Calculated properties

We ran HSE06 hybrid DFT on a neutral Y vacancy (6-fold site) in Y4ZnN3 (P63/mmc) (48-atom cell) and found that its DOS near E_F (about ±0.4 eV) is 0.314 states/eV per atom.
When orthorhombic CoNi2W (Ama2, No. 40) is calculated with GGA-PBEsol, the DOS near E_F (about ±0.4 eV) is 0.806 states/eV per atom.
We ran DFT-LDA on monoclinic Nb6CP2 (C2/m, No. 12) and found that its DOS near E_F (about ±0.4 eV) is 0.469 states/eV per atom.
When rhombohedral InTi2N (R3m, No. 160) is calculated with GGA-PBEsol, the DOS near E_F (about ±0.4 eV) is 0.524 states/eV per atom.